Simulation summary

We ran LDA on r²SCAN+rVV10 geometries on a free-standing (101) slab of polar orthorhombic (Pca21) ZrO2 with 8 cation layers (polar axis c, with 1 × (O added as a peroxide) on each face per 37 Å² cell) (remark: not checked against measurements; includes the effect of the field from its faces' net charge; it may have no barrier to the lower form; only metastable) and found that its surface excess energy per unit area relative to the parent crystal and gaseous O2 at 0 K, averaged over both sides is 1.929 J m⁻² and its excess energy over the bulk monoclinic (P21/c) polymorph and free O2 molecules at 0 K is 598.3 meV per cation.